{"compound": "ZnO (zinc oxide)", "system": "cobalt-for-zinc substitution (Co_{Zn}), 1 × 10^20 defects per cm^3, each with charge +1 and 4 unpaired electrons, no phonon scattering by free carriers", "method": "r2SCAN + T-matrix and Boltzmann transport", "remark": "this method missed its lab check on dopants that give free carriers; the defect's scattering is probably a little low; leaves out scattering by the defect's spin or reorientation; the change in the bonds probably reaches beyond the atoms calculated; the longest shear waves are probably too slow", "average inverse phonon lifetime due to defects at 0.5 THz [ns⁻¹]": 0.0077, "average inverse phonon lifetime due to defects at 1 THz [ns⁻¹]": 0.097}